Simulation summary

Formula; Space group; System; experimental value; Method; Remark; ΔEf [eV/atom]
tetragonal ordered K0.4Na0.6Cl; I4/mmm; -; -; GGA-PBEsol; -; -1.88
monoclinic InSe; C2/m; -; InSe (phase not stated): formation enthalpy -28 kcal/mol (298 K); PBE+D3(BJ); -; -0.48
trigonal Al2C2HfNb3; P3m1; -; -; BLYP; doubtful: it includes the strain energy of another functional's geometry; -0.62
monoclinic ordered AgAsS1.5Te1.5; Cm; -; -; GGA-PBE; -; 0.04
orthorhombic Ru2Si3WZr3; Amm2; -; -; LDA; doubtful: it includes the strain energy of another functional's geometry; -0.86
Sb4S3Te3; Cm; sheet, 1 layer; -; PBE+D3(BJ); -; -0.13
cubic C4Ta3Zr; Pm-3m; -; -; MACE-MPA-0 (machine-learned potential); -; -0.73
hexagonal AsAuK5P; P6_3mc; -; -; PET-OMAD-S (machine-learned potential); -; -0.40